r2SCAN+rVV10 gives orthorhombic ZrRuP a formation energy from the elements of -1.2 eV/atom. MS2 gives Li9Sc26Ru18 in Cm a formation energy from the elements of -0.4 eV/atom. DFT (r2SCAN) predicts that LaYAu$_{3}$ in Cmcm, no. 63 has a formation energy from the elements of -0.9 eV/atom. DFT (r2SCAN) gives MnFe$_{6}$Co$_{5}$ in Cmmm, no. 65 a formation energy from the elements of -0.1 eV/atom. DFT (r2SCAN) gives LaPtSn in P-62m a formation energy from the elements of -1.2 eV/atom. DFT (r2SCAN) gives HgNiO$_{2}$ in R$\bar{3}$m, no. 166 a formation energy from the elements of -0.8 eV/atom. DFT (r2SCAN) gives Ir$_{4}$ZnGa$_{3}$ in P4/mmm, no. 123 a formation energy from the elements of -0.4 eV/atom. DFT (r2SCAN) predicts that HfBe$_{5}$ in P6/mmm, no. 191 has a formation energy from the elements of -0.3 eV/atom. DFT (r2SCAN) gives PuGe3 in Pm-3m a formation energy from the elements of -0.4 eV/atom. r2SCAN+U predicts that BaCo$_{2}$(PO$_{4}$)$_{2}$ in P$\bar{3}$, no. 147 has a formation energy from the elements of -2.4 eV/atom. hybrid DFT (HSE06) gives ZnIn$_{2}$SnO$_{6}$ in R3, no. 146 a formation energy from the elements of -1.6 eV/atom. DFT (r2SCAN) predicts that Ta$_{3}$Si$_{4}$ in I4/mmm, no. 139 has a formation energy from the elements of -0.3 eV/atom. DFT (r2SCAN) predicts that ScZr$_{2}$Si$_{2}$ in P4/mbm, no. 127 has a formation energy from the elements of -0.9 eV/atom. DFT (r2SCAN) gives Hf$_{6}$Zn$_{7}$ in R$\bar{3}$m, no. 166 a formation energy from the elements of -0.3 eV/atom. r2SCANh gives inverse spinel MgGa$_{2}$O$_{4}$ in Imma, no. 74 a formation energy from the elements of -2.4 eV/atom. r2SCAN+U gives BaMo(PO4)2 in C2/m a formation energy from the elements of -2.7 eV/atom. HSEsol predicts that Mg2SeS in R-3m has a formation energy from the elements of -1.5 eV/atom. r2SCANh gives La24BiIn7O48 in Cm a formation energy from the elements of -3.2 eV/atom. r2SCAN+rVV10 gives BaIn$_{2}$Se$_{4}$ in P4/nbm, no. 125 a formation energy from the elements of -1.2 eV/atom. r2SCAN+rVV10 gives Ca2ZrN2 in P-3m1 a formation energy from the elements of -1.4 eV/atom. r2SCAN+rVV10 gives Cu8Hg3RhSi4Te8Se8 in C2 a formation energy from the elements of -0.2 eV/atom. DFT (r2SCAN) gives Pb$_{7}$Ni$_{8}$InI$_{8}$O$_{48}$ in P1, no. 1 a formation energy from the elements of -0.8 eV/atom. r2SCAN+rVV10 predicts that Hg$_{5}$Te$_{4}$Se in R3m, no. 160 has a formation energy from the elements of -0.2 eV/atom. HSE06+D3 gives Mg$_{2}$Ga$_{2}$Se$_{4}$S in P$\bar{3}$m1, no. 164 a formation energy from the elements of -1.1 eV/atom.